Simulation summary

Within r2SCAN+U, V2In2O7 (space group Fd-3m) is found to have a total magnetic moment per atom of 0.2 μB per atom.